Computed values

At the r²SCAN level, intermetallic YIrSn (space group Pnma) shows a states at the Fermi level of 0.47 per eV per atom. At the r²SCAN level, Sr2Ir3AuSb4 (space group P-4m2) shows a states at the Fermi level of 0.45 per eV per atom. According to r²SCAN, MgNi2In (space group P63/mmc) has a states at the Fermi level of 0.60 per eV per atom. At the r²SCAN level, the strontium rhodium phosphide SrRh2P4 (space group I4/mmm) shows a states at the Fermi level of 0.36 per eV per atom. At the r²SCAN level, the cerium rhodium germanide CeRhGe (space group Pnma) shows a states at the Fermi level of 1.29 per eV per atom. At the r²SCAN level, intermetallic La2In5Sn (space group Pbam) shows a states at the Fermi level of 0.39 per eV per atom. According to r2SCAN+rVV10, Ag3SF6 (space group Cmc21) has a states at the Fermi level of 0.030 per eV per atom. At the r²SCAN level, intermetallic Ba2AgAu6Sn (space group C2/m) shows a states at the Fermi level of 0.33 per eV per atom. At the r2SCAN+rVV10 level, the silver telluride AgTe5 (space group Cmcm) shows a states at the Fermi level of 0.53 per eV per atom. At the r²SCAN level, Sc6FeGa2 (space group P-62m) shows a states at the Fermi level of 0.58 per eV per atom. According to r²SCAN, intermetallic Ti3Zn (space group Pmmn) has a states at the Fermi level of 0.65 per eV per atom. According to r²SCAN, ordered YPt2In0.5Ga1.5 (space group P-4m2) has a states at the Fermi level of 0.49 per eV per atom. According to r²SCAN, LaIrGa2Al4 (space group P4/mmm) has a states at the Fermi level of 0.29 per eV per atom. At the r²SCAN level, intermetallic Mg5Ag4 (space group I4/mmm) shows a states at the Fermi level of 0.27 per eV per atom. According to r²SCAN, Zr3Rh2Au (space group P4/mmm) has a states at the Fermi level of 0.90 per eV per atom. At the r²SCAN level, Pd8Sb2As (space group C2/m) shows a states at the Fermi level of 0.30 per eV per atom. According to r2SCAN+rVV10, the potassium sodium protactinium selenide K4NaPa3Se8 (space group R-3m) has a states at the Fermi level of 0.39 per eV per atom. At the r²SCAN level, the tantalum vanadium gallium carbide TaVGaC (space group P-6m2) shows a states at the Fermi level of 0.37 per eV per atom. At the r²SCAN level, Ni2IrPdSi2 (space group P4mm) shows a states at the Fermi level of 0.33 per eV per atom. At the r²SCAN level, intermetallic WNi12Sn3 (space group P4/mmm) shows a states at the Fermi level of 0.66 per eV per atom. At the r²SCAN level, Zr4AuC2As (space group P-6m2) shows a states at the Fermi level of 0.46 per eV per atom. According to r²SCAN, MgNi2Si2 (space group I4/mmm) has a states at the Fermi level of 0.47 per eV per atom. According to r2SCAN+rVV10, the strontium nickel germanide Sr2Ni2Ge (space group R-3m) has a states at the Fermi level of 0.66 per eV per atom. At the r²SCAN level, intermetallic FeNi3 (space group R-3m) shows a states at the Fermi level of 0.86 per eV per atom.